{"formula": "Ru(0001) with a quarter monolayer of atomic oxygen adsorbed at hcp hollows in a (2×2) arrangement", "case": "Cl atom (bonded to Ga, and to Ru of the surface) of intact adsorbed GaCl3, adsorbed at a surface density of 0.99 × 10¹⁴ per cm²", "xc": "r²SCAN+rVV10", "remark": "at best metastable, as a reacted form is lower", "bond length Cl-Ga [Å]": 2.29, "bond length Cl-Ru (to the surface) [Å]": 2.48, "height above the adsorbate-free surface's top heavy atom [Å]": 1.3}